Calculated properties

| compound | space group | method | remark | mixing energy relative to Ag2HgGeSe3Te and Cu2HgGeSe3Te in the Cm structure [meV atom⁻¹] |
|---|---|---|---|---|
| triclinic CuAgHgGeSe3Te | No. 1 | optB88-vdW | doubtful: it includes the strain energy of another functional's geometry | -1.968 |